With r2SCAN with spin-orbit coupling, by independent particles and with the shift to G0W0's gap, at 589 nm, we obtain for CaBiO2Cl (space group P21/m, #11) (gap: G0W0, wavelength: 589, thickness: 500) a refractive index n at 589 nm with SOC (below the direct band gap) of 1.96 and a SOC-included birefringence at 589 nm (if the photon energy is less than the direct gap) of 0.119.